DFT results

| Compound | Space group | System | Theory | Remark | Result |
|---|---|---|---|---|---|
| ordered Cd₀.₁₂₅Zn₀.₈₇₅Te | P3m1, #156 | substitutional gallium impurity at the zinc site (site 5 of 7), substituted fraction x = 1/21 | PBEsol | doubtful | total spin moment m_s of the cell 0.250 Bohr magnetons; largest atomic spin magnetic moment 0.058 Bohr magnetons |
| SrCuBiSe₃(010) slab | P2₁/m, #11 | film thickness 6.1 Å | HSE06 | - | specific surface energy 0.57 J/m2 |
| MnFeCoPd(110) slab | P4mm, #99 | film thickness 3.8 Å | HSE06 | - | calculated energy gap 0.00 eV |
| BeSiSb₂ | I-42d, #122 | substitutional gallium impurity at the silicon site, substituted fraction x = 1/8 | HSE06 | doubtful: it includes the strain energy of another functional's geometry | substitution energy -0.08 eV |
| C14 HfFe₂ | - | substitutional titanium impurity at the hafnium site, substituted fraction x = 1/12 | PBEsol | doubtful | lattice constant a 4.847 Å; length of lattice vector c 7.904 Å; doped-site bond distance d_avg, averaged over the 16 nearest neighbours 2.850 Å; relative change in volume per atom -0.795 % |
| LaPdCuSn₂(100) slab | P4/nmm, #129 | film thickness 9.0 Å | HISS | - | calculated energy gap 0.00 eV |
| CaY₂HfP₄ | P2/m, #10 | substitutional niobium impurity at the hafnium site, substituted fraction x = 1/4 | HSE06 | - | substitution energy 1.79 eV |
| CdZnSe2 | C2 | neutral Zn interstitial, 36-atom cell, from the pure elements | PBEsol | - | formation enthalpy 2.02 eV |
| Ga4AlAsSb4 | Cm | - | TM | doubtful: it includes the strain energy of another functional's geometry | formation energy from the elements -0.11 eV atom⁻¹ |
| SrCaHgP2 | Cmc21 | (110) surface, 12.3 Å film | r2SCAN | - | EA 2.15 eV |
| Sc₃As₂Se(001) slab | Immm, #71 | film thickness 11.5 Å | PBEsol | - | specific surface energy 1.65 J/m2 |
| V₂NAs | P6₃/mmc, #194 | substitutional tin impurity at the vanadium site, substituted fraction x = 1/16 | LDA | - | mean density of states in a window of roughly ±0.4 eV centred on E_F 0.795 states/eV per atom |